Computed values

Q: What does DFT-r2SCAN give for a (210)-oriented Fe₁₃Ge₃ surface (Pm3̄m)?
A: The specific surface energy is 2.0 J/m2.

Q: What does r2SCAN+D4 give for a (081)-oriented LaTe₅ surface (Cmcm)?
A: The specific surface energy is 0.2 J/m2.

Task: estimate the DFT-r2SCAN result for a (110)-oriented NdCrB₄ surface (Pbam).
Answer: specific surface energy 2.5 J/m2

Q: What does r2SCAN+rVV10 give for a (111)-oriented HfZr₂N₄ surface (Pnma)?
A: The specific surface energy is 2.1 J/m2.